Simulation summary

With r2SCAN-D4/SMD//B3LYP-D4, we obtain for the aqueous cleavage of the Si-Si bond of SiH(OH)-SiH2 in the ring SiH(OH)(SiH2)3 (a cluster model of amorphous silicon) by F⁻ (with 3 extra explicit water molecules and 1 M etchant, via an associative route) (remark: this method missed its lab check) a Δ‡G at 25 °C (greatest increase from the reactants or any preceding local minimum) of 33.7 kJ/mol and a common logarithm of the transition-state theory (TST) rate per bond per second in 1 molar etchant at 25 °C of 6.9.
With r2SCAN-D4/SMD//B3LYP-D4, we obtain for aqueous-phase scission of the silicon–germanium bond in SiH(GeH3)2-GeH3 (a molecular model for SiGe) by the F⁻ ion (3 additional explicit water molecules, 1 M etchant, associative pathway, not the lowest path found) (remark: this method missed its lab check; rough, as a constrained structure stands in for a saddle; ωB97M-V's barriers for Ge and SiGe are far above those from measured etch rates) a Δ‡G at 25 °C (greatest increase from the reactants or any preceding local minimum) of 93.0 kJ/mol.
With ωB97M-V/SMD//B3LYP-D4, we obtain for the aqueous cleavage of the Si-N bond of Si(NH2)F2-NHSiH3 (a cluster model of silicon nitride) by acid hydrolysis with H3O⁺ (3 further explicit waters, etchant at 1 mol/L, associative path) (remark: this method missed its lab check; probably overstates the barrier, as another protonated group would leave first; ωB97M-V's Si-N barriers are far below those from measured etch rates) a Δ‡G at 25 °C (greatest increase from the reactants or any preceding local minimum) of 42.5 kJ/mol and a common logarithm of the transition-state theory (TST) rate per bond per second in 1 molar etchant at 25 °C of 5.3.
With DLPNO-CCSD(T)/CBS//B3LYP-D4 plus ωB97M-V/SMD solvation, we obtain for the aqueous cleavage of the Si-O bond of Si(OSiH3)(OH)F-OSiH3 (a cluster model of SiO2) by HF with H3O⁺ (3 further explicit waters, etchant at 1 mol/L, its parts already together, associative path) (remark: this method missed its lab check) a Δ‡G at 25 °C (greatest increase from the reactants or any preceding local minimum) of 62.4 kJ/mol and a decadic logarithm of the Eyring–Polanyi rate per bond in s⁻¹ at 25 °C with the pre-formed etchant complex at 1 mol dm⁻³ of 1.9.
With PBE0-D3(BJ)/SMD//B3LYP-D4, we obtain for aqueous-phase scission of the silicon–germanium bond in SiH2F-GeH3 (a molecular model for SiGe) by the F⁻ ion (with 3 extra explicit water molecules and 1 M etchant, via an associative route) (remark: this method missed its lab check; ωB97M-V's barriers for Ge and SiGe are far above those from measured etch rates) a Δ‡G at 25 °C (greatest increase from the reactants or any preceding local minimum) of 53.6 kJ/mol and a common logarithm of the transition-state theory (TST) rate per bond per second in 1 molar etchant at 25 °C of 3.4.
With ωB97M-V/SMD//B3LYP-D4, we obtain for the aqueous cleavage of the Si-Si bond of SiH2(OH)-SiF3 (a cluster model of silicon) by F⁻ (3 further explicit waters, etchant at 1 mol/L, associative path) (remark: this method missed its lab check) a Δ‡G at 25 °C (greatest increase from the reactants or any preceding local minimum) of 24.8 kJ/mol, a common logarithm of the transition-state theory (TST) rate per bond per second in 1 molar etchant at 25 °C of 8.5 and a log_10 of the per-bond second-order Eyring rate constant (M⁻¹ s⁻¹) at 25 °C in the dilute limit of 8.5.
With LC-ωPBE-D3(BJ)/SMD//B3LYP-D4, we obtain for the wet-etch step in which HF(aq) and H3O⁺(aq) together cleave the B-O bond of B(OH)2-OSi(OH)3 (model cluster for borosilicate glass) (1 M pre-complexed etchant, +3 explicit H2O, associative route) (remark: this method missed its lab check) a Δ‡G at 25 °C (greatest increase from the reactants or any preceding local minimum) of 51.6 kJ/mol and a decadic logarithm of the Eyring–Polanyi rate per bond in s⁻¹ at 25 °C with the pre-formed etchant complex at 1 mol dm⁻³ of 3.8.
With ωB97M-V/C-PCM//B3LYP-D4, we obtain for the aqueous cleavage of the Sb-O bond of Sb(OH)2-OSb(OH)2 (a cluster model of the native oxide of a III-V compound of Sb) by H3PO4 (with 3 extra explicit water molecules and 1 M etchant, via an associative route) (remark: this method missed its lab check) a Δ‡G at 25 °C (greatest increase from the reactants or any preceding local minimum) of 40.4 kJ/mol and a common logarithm of the transition-state theory (TST) rate per bond per second in 1 molar etchant at 25 °C of 5.7.
With LC-ωPBE-D3(BJ)/SMD//B3LYP-D4, we obtain for the aqueous cleavage of the In-O bond of [In(OH)3-OSi(OH)3]⁻ (a cluster model of a silicate of In) by HCl (3 further explicit waters, etchant at 1 mol/L, its parts already together, a path on which the metal first binds the new group) (remark: this method missed its lab check; the metal has fewer neighbors than in many solids, so may react far more easily than its film; the metal may hold too few waters; ωB97M-V's barriers on metals are below measured ones; forms with a further bridge, which can be much lower, were left out) a Δ‡G at 25 °C (greatest increase from the reactants or any preceding local minimum) of 31.5 kJ/mol and a decadic logarithm of the Eyring–Polanyi rate per bond in s⁻¹ at 25 °C with the pre-formed etchant complex at 1 mol dm⁻³ of 7.3.
With LC-ωPBE-D3(BJ)/SMD//B3LYP-D4, we obtain for the aqueous oxidation of the Si-H bond of Si(OH)-H on an edge of a ten-atom cage cut from silicon and capped with H, as on a (100) face (a cluster model of silicon) by HO2⁻ (reactants plus 3 explicit H2O, etchant conc. 1 M, multistep oxidative route) (remark: this method missed its lab check) a Δ‡G at 25 °C (greatest increase from the reactants or any preceding local minimum) of 81.3 kJ/mol and a common logarithm of the transition-state theory (TST) rate per bond per second in 1 molar etchant at 25 °C of -1.5.
Calculations on HCl-mediated Zr–O bond scission in the ZrO2 model cluster Zr(OH)2F-OZr(OH)3 in water (via initial addition of the incoming ligand to the metal, 1 M etchant as a preformed complex, 3 added explicit waters) with ωB97M-V/C-PCM//B3LYP-D4 (remark: this method missed its lab check; the metal has fewer neighbors than in many solids, so may react far more easily than its film; the metal may hold too few waters; ωB97M-V's barriers on metals are below measured ones; forms with a further bridge, which can be much lower, were left out) yield a Δ‡G at 25 °C (greatest increase from the reactants or any preceding local minimum) of 66.2 kJ/mol and a decadic logarithm of the Eyring–Polanyi rate per bond in s⁻¹ at 25 °C with the pre-formed etchant complex at 1 mol dm⁻³ of 1.2.
With ωB97M-V/C-PCM//B3LYP-D4, we obtain for the In–P oxidation reaction between HO2⁻ and the In(OH)2(H2O)–PH2 molecular cluster model of InP in aqueous solution (reactants plus 3 explicit H2O, etchant conc. 1 M, multistep oxidative route) (remark: this method missed its lab check; B3LYP-D4 and ωB97M-V disagree, so the saddle may be misplaced; probably too high, as this functional overestimates saddles with a long O-O bond; the metal has fewer neighbors than in many solids, so may react far more easily than its film; the metal may hold too few waters; ωB97M-V's barriers on metals are below measured ones) a Δ‡G at 25 °C (greatest increase from the reactants or any preceding local minimum) of 120.0 kJ/mol and a common logarithm of the transition-state theory (TST) rate per bond per second in 1 molar etchant at 25 °C of -8.2.
With LC-ωPBE-D3(BJ)/SMD//B3LYP-D4, we obtain for the aqueous oxidation of the Ge-Si bond of GeH(GeH3)(SiH3)-SiH3 (a cluster model of SiGe) by H2O2 (3 further explicit waters, etchant at 1 mol/L, multistep oxidation) (remark: this method missed its lab check; ωB97M-V's barriers for Ge and SiGe are far above those from measured etch rates) a Δ‡G at 25 °C (greatest increase from the reactants or any preceding local minimum) of 164.2 kJ/mol and a common logarithm of the transition-state theory (TST) rate per bond per second in 1 molar etchant at 25 °C of -16.0.
With ωB97M-V/SMD//B3LYP-D4, we obtain for neutral In–P bond hydrolysis in In(OH)2(H2O)–PH2 (InP cluster model) in water (hydrolyzed in pure water, 4 more waters included explicitly) (remark: this method missed its lab check; rough, as its top isn't a saddle; the metal has fewer neighbors than in many solids, so may react far more easily than its film; the metal may hold too few waters; ωB97M-V's barriers on metals are below measured ones) a Δ‡G at 25 °C (greatest increase from the reactants or any preceding local minimum) of 107.9 kJ/mol and a base-10 logarithm of the per-bond Eyring rate (s⁻¹) in neat water at 25 °C of -6.1.
Calculations on the aqueous Si(OH)F2-OSiH3 + HF2⁻ reaction (Si–O cleavage, SiO2 cluster model) (2 additional explicit water molecules, 1 M etchant, associative pathway, not the lowest path found) with DLPNO-CCSD(T)/CBS//B3LYP-D4 plus ωB97M-V/SMD solvation (remark: this method missed its lab check) yield a Δ‡G at 25 °C (greatest increase from the reactants or any preceding local minimum) of 46.0 kJ/mol.
Calculations on Si(OSiH3)2(CH3)–OSiH3 + HCl (aqueous Si–O cleavage, low-k organosilicate cluster model) (1 M pre-complexed etchant, +3 explicit H2O, associative route, alternative to the lowest route found) with LC-ωPBE-D3(BJ)/SMD//B3LYP-D4 (remark: this method missed its lab check) yield a Δ‡G at 25 °C (greatest increase from the reactants or any preceding local minimum) of 92.2 kJ/mol.
With PBE0-D3(BJ)/SMD//B3LYP-D4, we obtain for Si–N bond cleavage in the silicon nitride cluster model Si(NH2)3-NHSiH3 by two HF molecules in aqueous solution (1 M pre-complexed etchant, +3 explicit H2O, associative route, alternative to the lowest route found) (remark: this method missed its lab check; ωB97M-V's Si-N barriers are far below those from measured etch rates) a Δ‡G at 25 °C (greatest increase from the reactants or any preceding local minimum) of 46.2 kJ/mol.
With r2SCAN-D4/SMD//B3LYP-D4, we obtain for Si(OSiH3)2(OH)–CH3 + HF2⁻(aq) (Si–C cleavage, low-k SiCOH cluster model) (with 3 extra explicit water molecules and 1 M etchant, via an associative route) (remark: this method missed its lab check) a Δ‡G at 25 °C (greatest increase from the reactants or any preceding local minimum) of 144.9 kJ/mol and a common logarithm of the transition-state theory (TST) rate per bond per second in 1 molar etchant at 25 °C of -12.6.
Calculations on the aqueous cleavage of the Si-N bond of SiF3-NHSiH3 (a cluster model of silicon nitride) by HF with acetic acid (3 further explicit waters, etchant at 1 mol/L, its parts already together, associative path) with ωB97M-V/C-PCM//B3LYP-D4 (remark: this method missed its lab check; ωB97M-V's Si-N barriers are far below those from measured etch rates) yield a Δ‡G at 25 °C (greatest increase from the reactants or any preceding local minimum) of 47.1 kJ/mol and a decadic logarithm of the Eyring–Polanyi rate per bond in s⁻¹ at 25 °C with the pre-formed etchant complex at 1 mol dm⁻³ of 4.5.
Calculations on the aqueous cleavage of the Sn-O bond of Sn(OH)3-OGa(OH)2(H2O) (a cluster model of an oxide of In, Ga, Zn or Sn, such as IGZO or ITO) by HF2⁻ (3 further explicit waters, etchant at 1 mol/L, an alternative to the lowest path found, a path on which the metal first binds the new group) with ωB97M-V/C-PCM//B3LYP-D4 (remark: this method missed its lab check; the metal has fewer neighbors than in many solids, so may react far more easily than its film; the metal may hold too few waters; ωB97M-V's barriers on metals are below measured ones; forms with a further bridge, which can be much lower, were left out) yield a Δ‡G at 25 °C (greatest increase from the reactants or any preceding local minimum) of 57.1 kJ/mol.
Calculations on the aqueous oxidation of the Si-Si bond of Si(OH)3-SiH3 (a cluster model of silicon) by peracetic acid with HF (3 extra explicit H2O, preassociated etchant at 1 mol/L, multistep oxidation) with ωB97M-V/SMD//B3LYP-D4 (remark: this method missed its lab check) yield a Δ‡G at 25 °C (greatest increase from the reactants or any preceding local minimum) of 81.6 kJ/mol and a decadic logarithm of the Eyring–Polanyi rate per bond in s⁻¹ at 25 °C with the pre-formed etchant complex at 1 mol dm⁻³ of -1.5.
Calculations on the aqueous cleavage of the Ge-Ge bond of Ge(GeH3)(OH)2-GeH3 (a cluster model of germanium) by F⁻ with NH4⁺ (3 extra waters included explicitly, relative to the preassociated etchant at 1 M, direct path without adduct, other than the lowest found) with LC-ωPBE-D3(BJ)/SMD//B3LYP-D4 (remark: this method missed its lab check; ωB97M-V's barriers for Ge and SiGe are far above those from measured etch rates) yield a Δ‡G at 25 °C (greatest increase from the reactants or any preceding local minimum) of 133.1 kJ/mol.
With LC-ωPBE-D3(BJ)/SMD//B3LYP-D4, we obtain for the aqueous cleavage of the Si-O bond of Si(OH)2-O in the ring Si(OH)2O(Si(OH)2O) (a cluster model of strained SiO2) by OH⁻ (with 3 extra explicit water molecules and 1 M etchant, via an associative route) (remark: this method missed its lab check) a Δ‡G at 25 °C (greatest increase from the reactants or any preceding local minimum) of 39.1 kJ/mol and a common logarithm of the transition-state theory (TST) rate per bond per second in 1 molar etchant at 25 °C of 6.0.
Calculations on aqueous-phase Si–N bond cleavage by H2O in the silicon nitride model cluster Si(NHSiH3)(NH2)2-NH2 (pure water, 3 explicit water molecules added, via the associative pathway) with PBE0-D3(BJ)/SMD//B3LYP-D4 (remark: this method missed its lab check; ωB97M-V's Si-N barriers are far below those from measured etch rates) yield a Δ‡G at 25 °C (greatest increase from the reactants or any preceding local minimum) of 72.5 kJ/mol and a base-10 logarithm of the per-bond Eyring rate (s⁻¹) in neat water at 25 °C of 0.1.